Calculated properties

Calculations on FePt4Ni2Pd (Pm, #6) with DFT-r2SCAN yield a mean bond length between the Pt site and its 12 nearest neighbours of 2.714 Å. With DFT-r2SCAN, we obtain for Fe2Pd8Pt (C2/m, #12) a mean bond length between the Pt site and its 12 nearest neighbours of 2.789 Å. Calculations on Pt3Al5 (C2/m) with DFT-r2SCAN yield a mean bond length between the Pt site and its 12 nearest neighbours of 2.746 Å. With DFT-PBEsol, we obtain for PtCu (C2, #5) a mean bond length between the Pt site and its 12 nearest neighbours of 2.669 Å. With DFT-r2SCAN, we obtain for Pt2Ni (C2/m, #12) a mean bond length between the Pt site and its 12 nearest neighbours of 2.709 Å. With DFT-r2SCAN, we obtain for Co2Pt2CuRu2 (Pm, #6) a mean bond length between the Pt site and its 12 nearest neighbours of 2.742 Å. With DFT-PBEsol, we obtain for Fe3CoPt2 (C2/m, #12) a mean bond length between the Pt site and its 12 nearest neighbours of 2.620 Å. Calculations on V2Co3Pt (C2, #5) with DFT-PBEsol yield a mean bond length between the Pt site and its 12 nearest neighbours of 2.562 Å. Calculations on Co3PtAl2 (Cm) with DFT-PBEsol yield a mean bond length between the Pt site and its 12 nearest neighbours of 2.642 Å. Calculations on Fe2Pt6CuAg (Cm, #8) with DFT-r2SCAN yield a mean bond length between the Pt site and its 12 nearest neighbours of 2.764 Å. Calculations on MnFe3PtNi (Pm, #6) with DFT-PBEsol yield a mean bond length between the Pt site and its 12 nearest neighbours of 2.581 Å. With DFT-PBEsol, we obtain for FePd4Pt4 (C2/m, #12) a mean bond length between the Pt site and its 12 nearest neighbours of 2.746 Å.